At the r²SCAN+rVV10 level, one NH3 molecule in amorphous SiOₓ with x = 1.75 (modelled as Si40O70) (at one cell's lowest site, centred 2.4 Å from the nearest atom of the undisturbed glass, closest contact N to Si 2.04 Å, at rest) (remark: the glass is a bond-switching model) shows a harmonic wavenumber of the guest with the glass held still (highest mode) of 3540 cm-1, a harmonic wavenumber of the guest with the glass held still (2nd highest mode) of 3530 cm-1, a harmonic wavenumber of the guest with the glass held still (3rd highest mode) of 3420 cm-1, a harmonic wavenumber of the guest with the glass held still (4th highest mode) of 1630 cm-1, a harmonic wavenumber of the guest with the glass held still (5th highest mode) of 1620 cm-1 and a harmonic wavenumber of the guest with the glass held still (6th highest mode) of 1300 cm-1.
At the r²SCAN+rVV10 level, one Kr atom in Ga$_2$O$_3$ (amorphous) (at one cell's bottleneck, in a ring of 6 Ga and 6 O atoms, centred 1.16 Å from the nearest atom of the undisturbed glass, closest contact Kr to O 2.64 Å, at the transition state) (remark: a learned potential made the glass; bonds of the glass change; a lower path may be missing) shows a harmonic wavenumber of the guest with the glass held still (highest mode) of 200 cm-1 and a harmonic wavenumber of the guest with the glass held still (2nd highest mode) of 150 cm-1.
According to r²SCAN+rVV10, one NH3 molecule in borosilicate glass with four B to 15 Si (modelled as Si30B8O72) (at one cell's bottleneck, in a ring of 7 Si and 7 O atoms, centred 1.27 Å from the nearest atom of the undisturbed glass, closest contact H to O 1.86 Å, at the transition state) (remark: the glass is a bond-switching model; a lower path may be missing) has a harmonic wavenumber of the guest with the glass held still (highest mode) of 3490 cm-1, a harmonic wavenumber of the guest with the glass held still (2nd highest mode) of 3470 cm-1, a harmonic wavenumber of the guest with the glass held still (3rd highest mode) of 3400 cm-1, a harmonic wavenumber of the guest with the glass held still (4th highest mode) of 1630 cm-1, a harmonic wavenumber of the guest with the glass held still (5th highest mode) of 1610 cm-1 and a harmonic wavenumber of the guest with the glass held still (6th highest mode) of 1360 cm-1.
According to r²SCAN+rVV10, one He atom in amorphous Na2Si2O5 (at one cell's bottleneck, in a ring of 2 Na, 4 Si and 6 O atoms, centred 1.56 Å from the nearest atom of the undisturbed glass, closest contact He to Na 2.22 Å, at the transition state) (remark: a learned potential made the glass; bonds of the glass change) has a harmonic wavenumber of the guest with the glass held still (highest mode) of 470 cm-1 and a harmonic wavenumber of the guest with the glass held still (2nd highest mode) of 370 cm-1.
At the r²SCAN+rVV10 level, one H2 molecule in ZrSiO$_4$ (amorphous) (at one cell's bottleneck, in a ring of 5 Zr, 2 Si and 7 O atoms, centred 1.37 Å from the nearest atom of the undisturbed glass, closest contact H to O 1.92 Å, at the transition state) (remark: a learned potential made the glass; bonds of the glass change) shows a harmonic wavenumber of the guest with the glass held still (highest mode) of 4160 cm-1, a harmonic wavenumber of the guest with the glass held still (2nd highest mode) of 1150 cm-1, a harmonic wavenumber of the guest with the glass held still (3rd highest mode) of 990 cm-1, a harmonic wavenumber of the guest with the glass held still (4th highest mode) of 710 cm-1 and a harmonic wavenumber of the guest with the glass held still (5th highest mode) of 400 cm-1.
At the r²SCAN+rVV10 level, one NH3 molecule in Si-rich a-SiN:H with 13 at.% H (Si$_{52}$N$_{56}$H$_{16}$ model) (at one cell's bottleneck, centred 1.72 Å from the nearest atom of the undisturbed glass, closest contact N to Si 1.77 Å, at the transition state) (remark: the glass is a bond-switching model; bonds of the glass change; for the intact gas, which may also react with the glass; the gas reacts beyond the saddle; a lower path may be missing) shows a harmonic wavenumber of the guest with the glass held still (highest mode) of 3510 cm-1, a harmonic wavenumber of the guest with the glass held still (2nd highest mode) of 3370 cm-1, a harmonic wavenumber of the guest with the glass held still (3rd highest mode) of 3270 cm-1, a harmonic wavenumber of the guest with the glass held still (4th highest mode) of 1530 cm-1, a harmonic wavenumber of the guest with the glass held still (5th highest mode) of 1480 cm-1 and a harmonic wavenumber of the guest with the glass held still (6th highest mode) of 1310 cm-1.
According to r²SCAN+rVV10, one Ar atom in La$_2$Si$_2$O$_7$ (amorphous) (at one cell's bottleneck, centred 1.72 Å from the nearest atom of the undisturbed glass, closest contact Ar to O 2.69 Å, at the transition state) (remark: a learned potential made the glass; bonds of the glass change; what the saddle joins is unconfirmed; the top is approximate, as no saddle converged) has a harmonic wavenumber of the guest with the glass held still (highest mode) of 250 cm-1 and a harmonic wavenumber of the guest with the glass held still (2nd highest mode) of 180 cm-1.
According to r²SCAN+rVV10, one N2 molecule in amorphous Nb2O5 (at one cell's bottleneck, in a ring of 5 Nb and 5 O atoms, centred 1.98 Å from the nearest atom of the undisturbed glass, closest contact N to O 2.29 Å, at the transition state) (remark: a learned potential made the glass; bonds of the glass change) has a harmonic wavenumber of the guest with the glass held still (highest mode) of 2410 cm-1, a harmonic wavenumber of the guest with the glass held still (2nd highest mode) of 400 cm-1, a harmonic wavenumber of the guest with the glass held still (3rd highest mode) of 350 cm-1, a harmonic wavenumber of the guest with the glass held still (4th highest mode) of 320 cm-1 and a harmonic wavenumber of the guest with the glass held still (5th highest mode) of 210 cm-1.
At the r²SCAN+rVV10 level, one Xe atom in GeS$_2$ (amorphous) (at one cell's bottleneck, centred 2.39 Å from the nearest atom of the undisturbed glass, closest contact Xe to S 3.21 Å, at the transition state) (remark: a learned potential made the glass; the top is approximate, as no saddle converged) shows a harmonic wavenumber of the guest with the glass held still (highest mode) of 90 cm-1 and a harmonic wavenumber of the guest with the glass held still (2nd highest mode) of 80 cm-1.
According to r²SCAN+rVV10, one H2 molecule in Sc$_2$O$_3$ (amorphous) (at one cell's bottleneck, in a ring of 3 Sc and 3 O atoms, centred 1.8 Å from the nearest atom of the undisturbed glass, closest contact H to Sc 1.94 Å, at the transition state) (remark: a learned potential made the glass; for the intact gas, which may also react with the glass) has a harmonic wavenumber of the guest with the glass held still (highest mode) of 4040 cm-1, a harmonic wavenumber of the guest with the glass held still (2nd highest mode) of 1480 cm-1, a harmonic wavenumber of the guest with the glass held still (3rd highest mode) of 1220 cm-1, a harmonic wavenumber of the guest with the glass held still (4th highest mode) of 1010 cm-1 and a harmonic wavenumber of the guest with the glass held still (5th highest mode) of 770 cm-1.
At the r²SCAN+rVV10 level, one N2 molecule in HfAl$_2$O$_5$ (amorphous) (at one cell's lowest site, centred 0.98 Å from the nearest atom of the undisturbed glass, closest contact N to Hf 2.36 Å, at rest) (remark: a learned potential made the glass; bonds of the glass change; for the intact gas, which may also react with the glass) shows a harmonic wavenumber of the guest with the glass held still (highest mode) of 2470 cm-1, a harmonic wavenumber of the guest with the glass held still (2nd highest mode) of 360 cm-1, a harmonic wavenumber of the guest with the glass held still (3rd highest mode) of 310 cm-1, a harmonic wavenumber of the guest with the glass held still (4th highest mode) of 240 cm-1, a harmonic wavenumber of the guest with the glass held still (5th highest mode) of 210 cm-1 and a harmonic wavenumber of the guest with the glass held still (6th highest mode) of 160 cm-1.
According to r²SCAN+rVV10, one N2 molecule in Hf$_2$Si$_2$O$_5$N$_2$ (amorphous) (at one cell's bottleneck, in a ring of 2 Hf, 4 Si, 2 N and 4 O atoms, centred 1.79 Å from the nearest atom of the undisturbed glass, closest contact N to O 2.28 Å, at the transition state) (remark: a learned potential made the glass; for the intact gas, which may also react with the glass) has a harmonic wavenumber of the guest with the glass held still (highest mode) of 2270 cm-1, a harmonic wavenumber of the guest with the glass held still (2nd highest mode) of 390 cm-1, a harmonic wavenumber of the guest with the glass held still (3rd highest mode) of 380 cm-1, a harmonic wavenumber of the guest with the glass held still (4th highest mode) of 340 cm-1 and a harmonic wavenumber of the guest with the glass held still (5th highest mode) of 230 cm-1.